Q: What does a search for other structures (r²SCAN, from learned potentials' guesses) give for monoclinic Nb5C2 (C2/c)?
A: The energy above this phase of the most stable alternative polymorph from a structure search is -36 meV/atom.